Computed values

monoclinic MgPbC2N4 in C2/m, no. 12, neutral magnesium vacancy (V_Mg), 32-atom host supercell, chemical potentials taken from the elemental phases by r2SCAN meta-GGA (remark: doubtful: it includes the strain energy of another functional's geometry) → E_form 6.01 eV
TaMoO4 in P21/c by DFT (PBE) → largest atomic spin magnetic moment 2.362 μ_B
trigonal InAlPAs in P3m1, no. 156 by DFT (PBEsol) → enthalpy of formation -0.33 eV/atom
vaesite (NiS2), selenium-for-sulfur substitution (Se_S), doped with 6.25% selenium by DFT (PBEsol) → electronic DOS in a window of about ±0.4 eV centered on the Fermi energy 0.702 states/eV per atom
zincblende AlAs in F-43m, no. 216 by DFT (PBE) → orientationally averaged electronic relative permittivity εr,∞ 9.560, directionally averaged long-wavelength refractive index 3.092, optical anisotropy Δn (ne − no) 0.000 [lab value: electronic permittivity = 8.16 (300 K), refractive index = 2.97 (at 900 nm)]
orthorhombic TiAlSi in Fdd2, no. 43 by PET-OMat-S (machine-learned potential) → volume per atom 15.3 Å³/atom
cubic Co3NiSi8 in Pm-3m, no. 221, copper-for-nickel substitution (Cu_Ni), 1 of 4 replaced by r2SCAN meta-GGA (remark: doubtful) → electronic DOS in a window of about ±0.4 eV centered on the Fermi energy 0.258 states/eV per atom
NiSi, (001)-oriented film, around 11 angstroms thick, outermost nickel swapped out for cobalt by DFT (PBEsol) → electronic DOS in a window of about ±0.2 eV centered on the Fermi energy 0.373 states/eV per atom
In2AlGaO6 in R3 by DFT (PBEsol) → isotropic shear modulus μ (Hill approximation) 82.67 GPa, modulus of elasticity (Hill average) 217.3 GPa, highest Γ-point phonon frequency of the simulation cell 645.6 cm-1, mixing enthalpy with respect to R32 InAlO3 and R32 InGaO3 -1.161 meV per atom, Poisson's ratio from the Hill-averaged bulk and shear moduli 0.314, polycrystalline P-wave velocity 6.883 km/s
orthorhombic MoReS4 in Pmmn, no. 59, two-dimensional (2D) nanosheet, thickness 1 layer by DFT (PBE) (remark: doubtful: it includes the strain energy of another functional's geometry) → enthalpy of formation -0.59 eV/atom
trigonal TiSSe in P3m1, no. 156, two-dimensional (2D) nanosheet, 2 ML by optB88-vdW → E_vac − EF 5.64 eV
cubic HfTa3C4 in P-43m, no. 215 by MS2 (remark: doubtful: it includes the strain energy of another functional's geometry) → enthalpy of formation -0.10 eV/atom
C14 ScMn2(10-10) surface, t_film = 12.6 Å by PET-OMat-S (machine-learned potential) → surface energy γ 1.76 J/m²
TaNbCr4 in P63mc by optB88-vdW → electronic DOS in a window of about ±0.4 eV centered on the Fermi energy 1.048 states/eV per atom
BaCuO2 in Cmcm, (001) surface, 4.0 Å film by r2SCAN meta-GGA → surface energy γ 0.71 J/m²
ordered Sb2Se1.5Te1.5, arsenic-for-selenium substitution (As_Se) (6-fold site) in a sheet, 1 of 6 replaced by DFT (PBEsol) (remark: doubtful) → E_vac − EF 5.08 eV
rhombohedral GeSb2STe3 in R3m, no. 160 by r2SCAN meta-GGA → theoretical bandgap 0.40 eV
rhombohedral ordered In0.5Ga0.5Se in R3m, no. 160 by HSE06 hybrid DFT → theoretical largest energy gap near the Fermi level 1.032 eV, theoretical HOMO-LUMO gap 1.032 eV
hexagonal SrAlGe in P-6m2, no. 187 by PET-MAD-S 1.6 (machine-learned potential) → enthalpy of formation -0.56 eV/atom
rhombohedral Ca3SiO5, arsenic-for-oxygen substitution (As_O) (site 1 of 9), 1 of 15 replaced by optB88-vdW (remark: doubtful: it includes the strain energy of another functional's geometry) → ΔE_sub 7.73 eV
tetragonal Mn2CoPd(110) surface in P4/mmm, no. 123, t_film = 4.1 Å by vdW-DF2 → net magnetic moment μ 2.32 μB per atom
monoclinic InScAl2O6 in P2_1/c, no. 14 by r2SCAN meta-GGA → volume per atom 10.9 Å³/atom
tetragonal RuNi2AgAl4 in P4/mmm, no. 123, neutral nickel on the silver site (Ni_Ag), 32-site supercell by optB88-vdW → electronic DOS in a window of about ±0.4 eV centered on the Fermi energy 0.443 states/eV per atom
tetragonal Ge in I4_1/amd, no. 141, at a (001) biaxial strain of +0.5% by GFN1-xTB (tight binding) → electronic DOS in a window of about ±0.4 eV centered on the Fermi energy 0.061 states/eV per atom
HfTiSi2, (100) film, about 7 Å thick (on the ordered crystal's own axes) by DFT (PBE) → lattice constant a 5.143 angstrom, lattice parameter b 6.716 angstrom, nearest-neighbor distance averaged over all atoms 2.498 angstrom, thickness d from the bottommost to the topmost atom 5.757 angstrom
B3N2P in R32, O substituting for N (site 2 of 2), 1 in 12 by PBE+D3 (remark: doubtful: it includes the strain energy of another functional's geometry) → ΔE_sub 0.05 eV
hexagonal CdS(10-10) surface, t_film = 7.3 Å by PBE+D3(BJ) → theoretical min. direct gap 1.618 eV [lab value: bulk CdS (wurtzite, P63mc): band gap = 2.5 eV]
monoclinic AgAlTe2 in Pm, no. 6, nickel-for-silver substitution (Ni_Ag) (site 2 of 4), 1 of 8 replaced by PET-OMat-S (machine-learned potential) → ΔE_sub -0.47 eV
hexagonal AgYO2 in P6_3/mmc, no. 194, neutral silver vacancy (V_Ag), 32-atom host supercell, chemical potentials taken from the elemental phases by MACE-MPA-0 (machine-learned potential) → E_form 0.62 eV
B20 MnSi(001) surface in P2_13, no. 198, t_film = 4.5 Å by r2SCAN meta-GGA → net magnetic moment μ 1.28 μB per atom
tetragonal LiBe2PbGe(100) surface in P4/nmm, no. 129, t_film = 3.9 Å by DFT (PBE) (remark: doubtful) → electronic DOS in a window of about ±0.2 eV centered on the Fermi energy 0.384 states/eV per atom
rhombohedral TiNbCN in R3m, no. 160, neutral nitrogen vacancy (V_N), 28-site supercell by DFT (PBE) → electronic DOS in a window of about ±0.4 eV centered on the Fermi energy 0.374 states/eV per atom